Computed values

Compound  Symmetry  Case  Method  Volume per atom [A^3/atom]
NiCuAl  P3m1, No. 156  +2.4% (101̄0) biaxial strain  EAM (force field)  13.4